Simulation summary

According to binary-encounter-Bethe (BEB) theory on Hartree-Fock orbitals with an ωB97M-V threshold, gaseous ZrBr4 (name: zirconium tetrabromide) (remark: not checked against measurements; Hartree-Fock's electronic state may differ from DFT's) has a total electron-impact ionization cross section at 100 eV of 17.7 Å², a total electron-impact ionization cross section at 200 eV of 13.4 Å², a total electron-impact ionization cross section at 500 eV of 7.56 Å² and a total electron-impact ionization cross section at 1000 eV of 4.51 Å².

At the LDA level, 12.5% Ge-substituted polar orthorhombic ZrO2 (space group Pca21), clustered dopant configuration (stress-free, Zr28Ge4O64 cell, single domain, axis 1 the long one and 3 along the polarization as counted from fluorite) (remark: not checked against measurements) shows an elastic constant C11 of 343 GPa, an elastic constant C22 of 382 GPa, an elastic constant C33 of 380 GPa, an elastic constant C23 of 139 GPa, an elastic constant C13 of 117 GPa and an elastic constant C12 of 148 GPa.

At the LC-ωPBE-D3(BJ)/SMD//B3LYP-D4 level, the aqueous Si(OH)3-CH(SiH3)2 + H3O⁺ acid hydrolysis reaction (Si–C cleavage, cluster model of SiC or SiCO) (3 further explicit waters, etchant at 1 mol/L, dissociative path) (remark: this method missed its lab check; no saddle was found, so a constrained structure stands in for it; probably too high, as the hydronium must stay beside the bond) shows a relative Gibbs energy of the third transition state (Si-O bond formation, 25 °C, separated reactants = 0) of 145.2 kJ mol⁻¹.

At the r²SCAN level, interstitial Co in amorphous CaMgSi2O6 (mean over cells' lowest sites) (remark: not checked against measurements; a learned potential made the glass) shows a (+2/+3) triple donor level above the valence band of 0.45 eV, a (+1/+2) double donor level above the valence band of 2.86 eV, a (0/+1) donor level above the valence band of 3.41 eV and a (-1/0) acceptor level above the valence band of 3.92 eV.

At the LAK on r²SCAN geometries level, an O atom (bonded to 3 In and 1 Zn; 3.69 Å from the defect) at interstitial H (charge +1; as a hydroxyl; nearest metals Ga at 2.4 Å, Ga at 2.7 Å, In at 2.7 Å, Zn at 2.8 Å and Ga at 2.9 Å) in amorphous indium gallium zinc oxide with an atomic ratio of In:Ga:Zn = 2:3:1 (remark: such values missed their lab check; a learned potential made the glass) shows a ¹⁷O NMR quadrupolar coupling parameter C_Q of 1.43 MHz.

According to ωB97X-D3(BJ), gaseous SnMe3(SiMe3) (name: trimethyl(trimethylsilyl)tin) has a Hirshfeld charge of the tin atom of 0.38 e, a Hirshfeld charge on each CH3 ligand of -0.13 e and a Hirshfeld charge on the trimethylsilyl ligand of 0.02 e.

At the RPBE on rescaled PBEsol geometries level, an A-step kink (close-packed edge, square microfacet) on (111) terraces of copper (Fm-3m) (unreconstructed, from the vicinal (15 13 23) surface with kinks 11.4 Å apart and terraces 8.3 Å wide) (remark: the same calculation in r2SCAN+rVV10 missed its lab check; not converged with the slab's thickness or the k-mesh) shows an energy cost of forming a single kink of 112 meV, an average thermal kink spacing estimated at 25 °C for non-interacting kinks of 9.9 nm, an average thermal kink spacing estimated at 200 °C for non-interacting kinks of 2.2 nm and an average thermal kink spacing estimated at 400 °C for non-interacting kinks of 1.1 nm.

According to B3LYP-D4/C-PCM, the aqueous cleavage of the Ge-Si bond of GeH2(SiH3)-SiH3 (a cluster model of SiGe) by acid hydrolysis with H3O⁺ (3 further explicit waters, etchant at 1 mol/L, direct path with no adduct) (remark: this method missed its lab check; ωB97M-V's barriers for Ge and SiGe are far above those from measured etch rates) has a ΔG(lower → upper point) at T = 25 °C using the barrier-determining pair from ωB97M-V of 207.1 kJ mol⁻¹.

According to DD-RSH-CAM, N_{O} in anatase titanium(IV) oxide has a nearest-neighbour N–O distance, charge state +5 of 1.22 Å, an off-center displacement of N (charge state +5) of 1.19 Å, a nearest-neighbour N–O distance, charge state +2 of 1.35 Å, an off-center displacement of N (charge state +2) of 0.50 Å, a nearest-neighbour N–Ti distance, charge state -1 of 1.88 Å and an off-center displacement of N (charge state -1) of 0.01 Å.

According to transition-state theory on rev-vdW-DF2//r²SCAN+rVV10, H2O adsorbed on a full inhibitor layer of acetylacetone (enol) (bound by Hacac → C5H7O2* + ½ H2; 2.5 per nm²) on bare Ru(0001) (1.57 nm² cell) (remark: r2SCAN+rVV10 missed its lab check on layers' densities and losses) has a log10 of the rate constant for non-dissociative desorption in s⁻¹ at 150 °C of 12.7.

According to HISS, an O vacancy holding two H in amorphous In-Ga-Zn oxide (In:Ga:Zn = 5:1:6) (remark: a learned potential made the glass; not checked against measurements) has a standard deviation of the easiest single hop's barrier height over sites, for H hopping from metal to metal in charge state 0 of 0.54 eV.

According to harmonic transition-state theory on r²SCAN+rVV10//rev-vdW-DF2, breakdown of Co(CH2CCH2)(CO)2 already adsorbed on cobalt (0001) into Co(CO)2* and CH2CCH2* (remark: the same calculation in rev-vdW-DF2 missed its lab check on barriers; its magnetic state may differ from rev-vdW-DF2's) has a log₁₀ of the forward rate constant kf (s⁻¹) at 200 °C of 9.4, a log₁₀ of the forward rate constant kf (s⁻¹) at 300 °C of 10.1 and a log₁₀ of the forward rate constant kf (s⁻¹) at 400 °C of 10.5.